Calculated properties

platinum ruthenium cobalt silicide (PtRu₂CoSi₄) in Pm | GGA-PBEsol | mean distance from the Ru site to its 10 nearest neighbours: 2.610 Å
Ni$_4$Pt$_3$RuSi$_8$ in #6 | GGA-PBEsol | mean distance from the Ru site to its 10 nearest neighbours: 2.586 Å
GeRu$_2$Si in #11 | GGA-PBEsol | mean distance from the Ru site to its 10 nearest neighbours: 2.666 Å
Ru3NiGeSi3 in Pm | GGA-PBEsol | mean distance from the Ru site to its 10 nearest neighbours: 2.628 Å
PtRuGeSi in Pm | GGA-PBEsol | mean distance from the Ru site to its 10 nearest neighbours: 2.669 Å
Ge$_2$Ni$_3$RuSi$_2$ in #6 | GGA-PBEsol | mean distance from the Ru site to its 10 nearest neighbours: 2.584 Å
Ru2PdNiSi4 in Pm | GGA-PBEsol | mean distance from the Ru site to its 10 nearest neighbours: 2.608 Å